Simulation summary

formula	space group	method	density [g/cm³]	mean distance to the nearest neighbour [Å]
SnGe$_3$P$_4$	Pm	r2SCAN+D3(BJ)	4.181	2.363